Hf2Rh (I4/mcm), (100) in-plane biaxial strain of -1% by PET-OMAD-S (machine-learned potential) => energy relative to the unstrained structure 1.088 meV/atom, average in-plane normal stress (+ tensile, − compressive) -0.930 GPa
RbLuV2O7 (P4/mmm) by PBE+U => net magnetic moment μ 0.00 μ_B/atom
LaSbV2O8 (I-4m2) by PBE+U => highest spin magnetic moment among all atomic sites 0.000 μB
Dy2CoGa8 (P4/mmm) by DFT-PBE => average volume per atom 18.2 Å3/atom
ZrTiCo2Sb2 (P-4m2) by DFT-r2SCAN (remark: without LO-TO splitting) => maximum zone-center phonon frequency (no LO-TO splitting) 265 cm⁻¹
AlTaO4 (C2/c), (001) in-plane biaxial strain of +2.25% by HSE06@PBE => computed min. direct gap 5.438 eV
HfZr4CN4 (R3m), under biaxial strain of +3% in the (0001) plane, other dimensions fixed by optB86b-vdW => density of electronic states g(E) within roughly 0.2 eV on either side of the Fermi level 0.326 states/eV per atom
ordered Ge0.25Si0.75O2 (C2/m), (001) in-plane biaxial strain of +2.4% by DFT-PBEsol => effective mass of electrons 0.39 m₀